First-principles data

Task: estimate the r2SCAN+rVV10+SOC result for a (10-10) slab of hexagonal LaRuZn (space group P-62m) (t$_{film}$ = 18.0 Å).
Answer: density of electronic states g(E) within roughly 0.2 eV on either side of the Fermi level 0.478 states/eV per atom

Task: estimate the PBEsol result for a (001) slab of orthorhombic IrIn$_{2}$O$_{6}$ (space group Pnnm) (t$_{film}$ = 17.4 Å).
Answer: density of electronic states g(E) within roughly 0.2 eV on either side of the Fermi level 0.586 states/eV per atom

Q: What does HSE06 give for a (10-10) slab of hexagonal Zr$_{2}$PdAl$_{3}$ (space group P6$_{3}$/mmc) (t$_{film}$ = 9.2 Å)?
A: The density of electronic states g(E) within roughly 0.2 eV on either side of the Fermi level is 0.718 states/eV per atom.

Task: estimate the r2SCAN result for the (100) surface of V5Si (space group Cmmm) (6.1 Å film).
Answer: density of electronic states g(E) within roughly 0.2 eV on either side of the Fermi level 1.149 states/eV per atom

Task: estimate the HSE06 result for monoclinic Ti$_{2}$TaW$_{2}$Mo$_{4}$ (space group C2/m).
Answer: density of electronic states g(E) within roughly 0.2 eV on either side of the Fermi level 0.630 states/eV per atom

Q: What does LDA give for a (001) slab of tetragonal ZrNiSi (space group P4/nmm) (t$_{film}$ = 12.7 Å)?
A: The density of electronic states g(E) within roughly 0.2 eV on either side of the Fermi level is 0.582 states/eV per atom.

Q: What does HSE12s give for a (110) slab of tetragonal Co$_{5}$CuGa$_{4}$ (space group P4/mmm) (t$_{film}$ = 8.0 Å)?
A: The density of electronic states g(E) within roughly 0.2 eV on either side of the Fermi level is 0.212 states/eV per atom, the degree of spin polarisation around E$_{F}$ is 4.48 % and the maximum spin magnetic moment on a single atom is 1.911 μB.

Q: What does PBEsol give for a (10-10) slab of hexagonal Ca$_{2}$RhZn$_{3}$ (space group P6$_{3}$/mmc) (t$_{film}$ = 13.8 Å)?
A: The density of electronic states g(E) within roughly 0.2 eV on either side of the Fermi level is 0.567 states/eV per atom.

Task: estimate the BEEF-vdW result for the (11-20) surface of Mo2Ru4CuAl (space group R-3m) (10.6 Å film).
Answer: density of electronic states g(E) within roughly 0.2 eV on either side of the Fermi level 0.615 states/eV per atom

Q: What does HISS give for a (100)-oriented film of Rh$_{3}$Sn$_{4}$ (thickness t ≈ 12 Å) (remark: doubtful)?
A: The density of electronic states g(E) within roughly 0.2 eV on either side of the Fermi level is 0.319 states/eV per atom.

Task: estimate the r2SCAN result for NdRh2B2C (space group #139).
Answer: density of electronic states g(E) within roughly 0.2 eV on either side of the Fermi level 1.079 states/eV per atom, degree of spin polarisation around E$_{F}$ 67.27 % and maximum spin magnetic moment on a single atom 2.847 μB

Q: What does r2SCAN give for a (100) slab of orthorhombic Ta$_{5}$Pd (space group Cmmm) (t$_{film}$ = 6.9 Å)?
A: The density of electronic states g(E) within roughly 0.2 eV on either side of the Fermi level is 1.177 states/eV per atom.

Task: estimate the r2SCAN result for a (100) slab of tetragonal BaCoRhGe$_{2}$ (space group I-4m2) (t$_{film}$ = 6.1 Å).
Answer: density of electronic states g(E) within roughly 0.2 eV on either side of the Fermi level 0.471 states/eV per atom

Q: What does HSE06 give for a (010) film of Y3Au2Zn3 (about 10 Å thick (on the ordered crystal's own axes))?
A: The density of electronic states g(E) within roughly 0.2 eV on either side of the Fermi level is 0.575 states/eV per atom.

Q: What does r2SCAN give for a (110) slab of tetragonal Ti$_{4}$CoAg (space group P4/mmm) (t$_{film}$ = 8.3 Å)?
A: The density of electronic states g(E) within roughly 0.2 eV on either side of the Fermi level is 0.860 states/eV per atom, the degree of spin polarisation around E$_{F}$ is -5.09 % and the maximum spin magnetic moment on a single atom is 1.277 μB.

Task: estimate the r2SCAN+SOC result for a (0001) slab of hexagonal Fe$_{3}$Si (space group P6$_{3}$/mmc) (t$_{film}$ = 6.1 Å).
Answer: density of electronic states g(E) within roughly 0.2 eV on either side of the Fermi level 0.649 states/eV per atom, maximum spin magnetic moment on a single atom 2.518 μB and magnitude of the largest atomic orbital magnetic moment 0.049 μB

Q: What does PBEsol give for a (100) slab of tetragonal LaRhGa$_{3}$ (space group I4mm) (t$_{film}$ = 8.6 Å)?
A: The density of electronic states g(E) within roughly 0.2 eV on either side of the Fermi level is 0.601 states/eV per atom.

Q: What does r2SCAN give for TaMo (space group P4/nmm)?
A: The density of electronic states g(E) within roughly 0.2 eV on either side of the Fermi level is 0.667 states/eV per atom.

Q: What does r2SCAN give for a (010)-oriented film of NiCu$_{2}$Al$_{2}$ (approximately 7 Å in thickness, {001}-oriented with respect to the parent tetragonal axes) (remark: doubtful)?
A: The density of electronic states g(E) within roughly 0.2 eV on either side of the Fermi level is 0.338 states/eV per atom.

Q: What does PBEsol give for a (010) slab of orthorhombic Ru$_{2}$PtGa$_{3}$ (space group Cmmm) (t$_{film}$ = 12.7 Å)?
A: The density of electronic states g(E) within roughly 0.2 eV on either side of the Fermi level is 0.474 states/eV per atom.

Q: What does PBEsol give for a (010) slab of orthorhombic Zr$_{2}$ZnAl (space group Amm2) (t$_{film}$ = 8.4 Å)?
A: The density of electronic states g(E) within roughly 0.2 eV on either side of the Fermi level is 1.273 states/eV per atom.

Q: What does r2SCAN give for tetragonal ZrNi$_{2}$Si$_{2}$ (space group P4/nmm)?
A: The density of electronic states g(E) within roughly 0.2 eV on either side of the Fermi level is 0.394 states/eV per atom.

Q: What does r2SCAN give for tetragonal BaPd$_{2}$GaSb (space group P4/nmm)?
A: The density of electronic states g(E) within roughly 0.2 eV on either side of the Fermi level is 0.613 states/eV per atom.

Task: estimate the PBEsol result for a (100) slab of tetragonal PdAu$_{2}$In (space group I-4m2) (t$_{film}$ = 8.2 Å).
Answer: density of electronic states g(E) within roughly 0.2 eV on either side of the Fermi level 0.404 states/eV per atom